Simulation summary

| compound | space group | system | functional | result | measured |
|---|---|---|---|---|---|
| Pt3La2Si | Pmm2, no. 25 | - | SevenNet-l3i5 (machine-learned potential) | formation energy -1.11 eV/atom | - |
| Ga2B2N3As | Cm | - | PBEsol | calculated band gap 0.00 eV | - |
| Ga2Ni2ScCa | P-3m1, no. 164 | - | MACE-MPA-0 (machine-learned potential) | lowest optical phonon at the zone centre (negative if imaginary) 91.90 cm⁻¹ | - |
| ordered YInSe0.5S2.5 | Cm, no. 8 | - | HSE06+D3(BJ) | formation energy -1.56 eV/atom | - |
| ZnLaGe | P6/mmm, no. 191 | - | HSE06 | density of states within about 0.2 eV of the Fermi level 0.468 states/eV per atom | - |
| ZnPbP2 | I-42d | - | SevenNet-l3i5+D3(BJ) (machine-learned potential) | bulk modulus 55 GPa | - |
| WNbO4 | Pm, no. 6 | - | HSE06+D3(BJ) | density of states within about 0.4 eV of the Fermi level 0.245 states/eV per atom | - |
| Mg4SSeTe2 | R3m | - | HSE06 | volume 28.9 Å³/atom | - |
| HfLiNaF6 | P312, no. 149 | - | r²SCAN | volume 12.3 Å³/atom | - |
| rock-salt titanium mononitride | - | - | LDA | bulk modulus 321 GPa | bulk modulus 318 GPa (rock-salt) |
| barium tetrafluorostannate | Amm2, no. 38 | lattice parameters set to BaGeF4 values | r²SCAN | static dielectric constant 9.2 | - |
| Al2Ag2Mg | C2/m, no. 12 | - | r²SCAN | formation energy -0.08 eV/atom | - |